DFT results

With RPBE, we obtain for a single Cu adatom at an Ge-substituted A-type step of Cu(111), with every second edge atom replaced by Ge (remark: the same calculation in r2SCAN+rVV10 missed its lab check on metal adatoms; the added element's arrangement is assumed) an E_ads(step foot) relative to the gas-phase atom (negative = exothermic) of -2.775 eV. Calculations on a single Ir adatom at an Ni-substituted A-type step of Ir(111), with every second edge atom replaced by Ni with DFT (PBEsol) (remark: the same calculation in r2SCAN+rVV10 missed its lab check on metal adatoms; the adatom is metastable, as it's lower once it enters or rearranges the surface; the added element's arrangement is assumed) yield an E_ads(step foot) relative to the gas-phase atom (negative = exothermic) of -7.608 eV. Calculations on one adsorbed W atom at a close-packed step edge of W(110) with r2SCAN+rVV10 (remark: this method missed its lab check on metal adatoms; the slab's magnetism may be an artefact) yield an E_ads(step foot) relative to the gas-phase atom (negative = exothermic) of -7.551 eV. With DFT (PBEsol), we obtain for a single Rh adatom at an A step (with a square microfacet), with Cu in every second site of its edge, of Rh(111) (remark: the same calculation in r2SCAN+rVV10 missed its lab check on metal adatoms; the added element's arrangement is assumed) an E_ads(step foot) relative to the gas-phase atom (negative = exothermic) of -6.132 eV. With RPBE, we obtain for an isolated Mo adatom at an Bi-alloyed close-packed step edge on Mo(110) (Bi in alternate edge sites) (remark: the same calculation in r2SCAN+rVV10 missed its lab check on metal adatoms; the adatom is metastable, as it's lower once it enters or rearranges the surface; the added element's arrangement is assumed) an E_ads(step foot) relative to the gas-phase atom (negative = exothermic) of -4.798 eV.